Calculated properties

According to hybrid DFT (HSE06), NdSc3O8 (Cm, no. 8) (remark: doubtful: it includes the strain energy of another functional's geometry) has a mixing energy relative to ScO2 and NdO2 in the C2/m structure of 59.60 meV atom⁻¹.